Simulation summary

We ran the learned potential PET-MAD (on structures that it relaxed and DFT didn't) on Ca3MgN (P21/m) (ion: F, by: interstitial) and found that its E$_{m}$ (F_i, lowest-barrier path, MLIP) is 0.20 eV.